formula & symmetry & case & functional & remark & result \\
\hline
bare NiAl(110) & - & C atom (bonded to 2 H, O and C; one of 4 alike) of intact adsorbed Si(OEt)4, coverage 1.08 per nm² & PBEsol ΔSCF on r2SCAN+rVV10 geometries & not checked against measurements; partly dissociated, with a bond stretched by over 18%; the hole is probably overscreened in this small cell & core-level C 1s binding-energy shift (relative to C bonded to 2 H, O and C in gaseous Si(OEt)4, after adding the adsorbate-free surface's work function) -0.44 eV \\
amorphous indium-zinc oxide (2:1 In:Zn) & - & O atom (bonded to 3 In and 1 Zn; 3.14 Å from the defect) at interstitial H (charge +1; as a hydroxyl; nearest metals In at 2.4 Å, In at 2.7 Å, In at 2.8 Å, In at 2.9 Å and In at 3.3 Å) & r2SCAN & not checked against measurements; a learned potential made the glass; without the cell's charged background, about 0.2 eV higher per unit of positive charge; with the core hole its sign may differ & initial-state O 1s binding-energy shift (relative to its element's mean in the defect-free film) 0.13 eV; initial-state O 1s binding-energy shift (relative to the same atom without the defect) 0.04 eV \\
Heusler Cu2ZrAl & No. 225 & crystal structure from r2SCAN & PBEsol & - & product ρλ of resistivity and mean free path (constant mean free path) 12.2 ×10⁻¹⁶ Ω m² \\
MeSO3H adsorbed on α-cristobalite SiO2(101) with 2.4 OSiMe3 and 2.4 OH per nm² & - & not dissociated, surface concentration 0.61E14 cm-2 & r2SCAN+rVV10 & distant slab atoms move, so it may depend on the cell's size; one of several forms of this termination & net Bader charge on the adsorbate -0.03 e; vacuum level shift on adsorption 0.08 eV \\
the reaction SiH3Cl* → SiH2Cl* + H* on Si-terminated IrSi(011) (axes b < a < c) & - & - & rev-vdW-DF2 & - & Si-H distance in the transition state (breaking bond) 1.58 Å; magnitude of the transition state's imaginary frequency (rigid slab) 55 cm-1; net Bader charge on the adsorbate in the transition state 0.01 e; zero-point correction to the forward barrier -0.02 eV \\
monoclinic AuAl & No. 11 & Al_Au–V_Au defect complex, β = 92° & RPBE & the same calculation in r2SCAN missed its lab check on diffusion in compounds; a lower path may exist & migration barrier (along b) 0.58 eV; activation energy of diffusion, formation plus migration (along b, stoichiometric crystal at 300 °C) 1.78 eV; migration barrier counted from the lowest metastable state on its path (along b) 0.49 eV \\
CH2CHCCH adsorbate on a Mo/Si-terminated (110) slab of tetragonal MoSi2 & - & - & detailed balance with unit sticking on r2SCAN+rVV10//rev-vdW-DF2 & the same calculation in rev-vdW-DF2 missed its lab check on binding energies & log10 of the desorption rate constant in s⁻¹ (200 °C) -18.1; log10 of the desorption rate constant in s⁻¹ (300 °C) -11.5; log10 of the desorption rate constant in s⁻¹ (400 °C) -6.8 \\
amorphous multicomponent oxide with In, Ga and Zn cations in a mole ratio of 3:1:2 & - & O atom (neighbours Zn at 1.97 Å (which has 3 O), Zn at 2.00 Å (4 O), Zn at 2.09 Å (4 O), In at 2.10 Å (5 O); 2.43 Å from the defect) at an O vacancy (charge 0; the missing O was bonded to 2 In and 2 Zn; nearest metals Zn at 1.7 Å, In at 2.0 Å, Zn at 2.3 Å, In at 2.5 Å and In at 3.2 Å) & LAK on r2SCAN geometries & such values missed their lab check; a learned potential made the glass; it may ionize in a larger cell; the sign means little, as η is near 1 & quadrupole coupling C_Q of ¹⁷O 2.26 MHz; field-gradient asymmetry η 0.98 \\
12.5 cat.% P-doped tetragonal Hf0.5Zr0.5O2 (P42/nmc) with compensating vacancies on 3.12% of cation sites & - & relaxed lattice parameters and positions (zero stress), one Zr14Hf13P4O64 SQS, no configurational averaging & LDA & the same calculation in r2SCAN+rVV10 missed its lab check; the tetragonal cell is distorted, and is tetragonal only on average & energy relative to the monoclinic phase -46.4 meV per formula unit \\
N2O adsorbed on CH3-terminated Si(111), with one CH3 on each top Si atom & - & not dissociated, surface concentration 0.87E14 cm-2 & ωB97M-V//r2SCAN+rVV10 & not checked against measurements; at best metastable, as a reacted form is lower in r2SCAN+rVV10 & adsorption energy (negative if bound) -0.16 eV \\
amorphous multicomponent oxide with In, Ga and Zn cations in a mole ratio of 1:3:2 & - & Zn atom (bonded to 4 O; 3.60 Å from the defect) at an O vacancy holding one H (charge +1; as H on metal; the missing O was bonded to 2 Ga and 1 Zn; nearest metals Ga at 2.0 Å, Ga at 2.0 Å, Zn at 2.9 Å, Ga at 3.2 Å and Ga at 3.3 Å) & LAK on r2SCAN geometries & such values missed their lab check; a learned potential made the glass & quadrupole coupling C_Q of ⁶⁷Zn -22.0 MHz \\
SiH3(NMe2) adsorbed on fluorinated rutile TiO2(110), with 5.2 terminal F and 5.2 bridging F per nm² & - & coverage 0.87 per nm², reacted: its Si on 2 F, rearranged, and in the adsorbate 1 Si-H bond opened and 1 N-H bond formed & rev-vdW-DF2//r2SCAN+rVV10 & not checked against measurements; electrons probably enter the slab's conduction band, so it's sensitive to the cell and method; depends on the slab's thickness; the surface is metastable, as it has a lower form; other products may be lower & reactive adsorption energy from the gas (negative if exothermic) -3.24 eV \\
Ru(0001), with a quarter layer of O in hcp hollows (2×2) & - & O atom (bonded to S, and to Ru of the surface) of intact adsorbed MeSO3H, coverage 0.99 per nm² & PBEsol ΔSCF on r2SCAN+rVV10 geometries & its lab check passed, but had no case like this; at best metastable, as a reacted form is lower & core-level O 1s binding energy (from the Fermi level, calibrated to one measured line) 532.03 eV \\
rs-Al0.67Sc0.33N with 2.08 cation% Ca and 2.08 cation% Hf & - & relaxed lattice parameters and positions (zero stress), one Al30Sc16HfCaN48 SQS, no configurational averaging & r2SCAN & the same calculation in HSE06 missed its lab check & computed band gap (counting any defect levels) 1.5 eV \\
amorphous InGaZnO4 of low density (5.24 g/cm³) & - & O atom (bonded to 1 In, 1 Ga and 1 Zn at 1.83 to 2.14 Å), defect-free, quenched sample 3 & HSE06 on r2SCAN geometries & such values missed their lab check; a learned potential made the glass & quadrupole coupling C_Q of ¹⁷O 4.88 MHz \\
gas-phase dissociative ionization e⁻ + IrCp(PH3) → Ir(PH3) + Cp⁺ + 2 e⁻ & - & - & PBE0-D3(BJ)//ωB97X-D3(BJ) & not checked against measurements & thermochemical threshold energy at 0 K 11.51 eV \\
gaseous RhF3 & - & 10 Pa in 100 Pa N2 & unimolecular rate theory on ωB97M(2)//PBE0-D3(BJ) & the same calculation in ωB97M-V missed its lab check on main-group rates & log10 of an upper bound on the total one-step unimolecular decomposition rate in s⁻¹ (100 °C) -21.4; log10 of an upper bound on the total one-step unimolecular decomposition rate in s⁻¹ (200 °C) -14.4; log10 of an upper bound on the total one-step unimolecular decomposition rate in s⁻¹ (300 °C) -10.0; log10 of an upper bound on the total one-step unimolecular decomposition rate in s⁻¹ (400 °C) -6.9; temperature at which an upper bound on the total one-step unimolecular decomposition rate reaches 0.01 s⁻¹ 670 °C \\
gas-phase dissociative ionization e⁻ + MoMe(CO) → Mo(CO)⁺ + CH3 + 2 e⁻ & - & - & B2GP-PLYP-D3(BJ)//ωB97X-D3(BJ) & not checked against measurements & thermochemical threshold energy at 0 K 8.87 eV \\
hydroxylated hexagonal La2O3(0001) (10.0 OH/nm²) & - & reaction O-H* + HfCl4 → O-HfCl3* + HCl, supercell area of 1.20 nm² & optB88-vdW//r2SCAN+rVV10 & r2SCAN+rVV10 missed its lab check on barriers; a higher saddle may lie on the way; other bonds change too; the saddle may be that of another motion; the slab has a lower form; the surface has many forms, and lower ones may exist & transition-state energy (relative to the separated reactants) -2.31 eV \\
the reaction SiHN(CH3)2* → SiN(CH3)2* + H* on Si-terminated ZrSi2(021) (axes c < a < b) & - & - & harmonic transition-state theory on r2SCAN+rVV10//rev-vdW-DF2 & the same calculation in rev-vdW-DF2 missed its lab check on barriers & log10 of the forward rate constant in s⁻¹ (200 °C) 11.2; log10 of the forward rate constant in s⁻¹ (300 °C) 11.6; log10 of the forward rate constant in s⁻¹ (400 °C) 11.9; log10 of the backward rate constant in s⁻¹ (300 °C, per site at unit coverages) 4.9 \\
exchange reaction MoOCl3(g) + AlH(CH3)2(g) → MoH(O)Cl2(g) + Al(CH3)2Cl(g) & - & - & PW6B95-D3(BJ)//ωB97X-D3(BJ) & not checked against measurements & reaction enthalpy at 298 K -81.2 kJ/mol \\
the gas-phase ion-pair formation e⁻ + Ir(CO) → Ir⁻ + CO⁺ + e⁻ & - & - & PBE0-D3(BJ)//ωB97X-D3(BJ) & not checked against measurements & thermochemical threshold energy at 0 K 15.39 eV \\
W (110), bare & - & tetrakis(dimethylamido)hafnium adsorbed on a full inhibitor layer of CF3COOH (bound by CF3COOH → C2OF3* + O* + ½ H2; 3.4 per nm²), less one molecule per cell,, supercell area of 1.48 nm² & optB88-vdW//r2SCAN+rVV10 & not checked against measurements; the adsorbed precursor is ionized, so this holds only at about one per cell & molecular adsorption energy (negative if bound) -1.67 eV \\
fluorinated m-HfO2(-111) at a coverage of 18.3 F atoms nm⁻² & - & C atom (bonded to H and 2 C) of intact adsorbed acetylacetone (enol), surface concentration Γ = 0.76 nm⁻² & HSE06 ΔSCF on r2SCAN+rVV10 geometries & its lab check passed, but had no case like this; the surface is metastable, as it has a lower form; a bond of the surface opens & core-level C 1s binding energy (from the vacuum level of the adsorbate-free surface, calibrated to one measured line) 292.05 eV \\
gaseous HfH(NMe2)3 & - & name: tris(dimethylamido)hydridohafnium & binary-encounter-Bethe (BEB) theory on Hartree-Fock orbitals with an ωB97M-V threshold & not checked against measurements; Hartree-Fock's electronic state may differ from DFT's & total electron-impact ionization cross section at 70 eV 27.6 Å²; total electron-impact ionization cross section at 100 eV 26.9 Å²; total electron-impact ionization cross section at 200 eV 21.5 Å²; total electron-impact ionization cross section at 500 eV 12.6 Å²; total electron-impact ionization cross section at 1000 eV 7.66 Å² \\
amorphous In-Zn oxide (In:Zn = 1:3) & - & O atom (neighbours Zn at 1.97 Å (which has 4 O), Zn at 2.05 Å (4 O), In at 2.15 Å (4 O), In at 2.21 Å (6 O); 3.51 Å from the defect) at an O vacancy (charge +1; the missing O was bonded to 1 In and 3 Zn; nearest metals In at 1.9 Å, Zn at 2.0 Å, Zn at 2.1 Å, Zn at 2.3 Å and Zn at 3.4 Å) & HSE06 on r2SCAN geometries & not checked against measurements; a learned potential made the glass; it may ionize in a larger cell; this form is never the stable one in HSE06 & isotropic ¹⁷O hyperfine coupling -32.5 MHz; principal ¹⁷O hyperfine value (smallest in size) -25.5 MHz; principal ¹⁷O hyperfine value (middle in size) -25.7 MHz; principal ¹⁷O hyperfine value (largest in size) -46.4 MHz \\
neutral Na atom interacting with a neutral Ag atom in vacuum & - & lowest-energy state found, with respect to the isolated atoms & scalar-relativistic ωB97M-V & not checked against measurements & interaction energy (0.5 Å apart) 1011.4 eV; interaction energy (0.6 Å apart) 571.3 eV; interaction energy (0.7 Å apart) 342.1 eV; interaction energy (0.8 Å apart) 214.4 eV; interaction energy (0.9 Å apart) 138.5 eV; interaction energy (1 Å apart) 90.80 eV \\
Mg-doped antipolar orthorhombic Pbca ZrO2 with 3.12% Mg on the cation sites and 1.56% charge-compensating O vacancies on the O sites & - & coherent with the (111) plane of the polar phase at -3% biaxial strain, in its own most stable orientation, one SQS supercell (Zr31MgO63) & r2SCAN & not checked against measurements & energy relative to the polar Pca21 film -17.8 meV per formula unit \\
an isolated pair of neutral Li and C atoms & - & lowest electronic state found, spin-unrestricted & scalar-relativistic r2SCAN & - & net number of unpaired spins (0.05 Å apart) 1; net number of unpaired spins (0.07 Å apart) 1; net number of unpaired spins (0.1 Å apart) 1; net number of unpaired spins (0.125 Å apart) 1; net number of unpaired spins (0.15 Å apart) 1; net number of unpaired spins (0.2 Å apart) 1 \\
TiN & Fm-3m & free-standing 0.98 nm diameter [110] nanowire, 24 atoms per repeat, as Ti12N12 & PBEsol on rescaled r2SCAN geometries & a lower magnetic state may have been missed & largest atomic magnetic moment 0.49 μB; lowest atomic magnetic moment (negative if opposed to the largest) -0.49 μB; net sum of the atomic magnetic moments (per 24-atom cell) 0.00 μB \\
one arsenic atom incorporated on the iridium sublattice of IrAl at 0.3 Å below the Al/Ir-terminated (110) face & - & optimized geometry has As off its nominal site & BEEF-vdW on rescaled rev-vdW-DF2 geometries & the same calculation in rev-vdW-DF2 missed its lab check on pure metals & substitution energy (As taken from gaseous AsH3 minus 3/2 H2, Ir returned to solid Ir) 0.27 eV; segregation energy (from the like site 4.4 Å deep, negative if this site is favored) -2.63 eV \\
pyrite CuS2 & - & crystal structure from r2SCAN & PBEsol + Boltzmann transport with a constant mean free path & the same calculation in r2SCAN missed its lab check & ordinary weak-field Hall coefficient at 295 K (negative if electron-like) 1.95 ×10⁻¹⁰ m³/C \\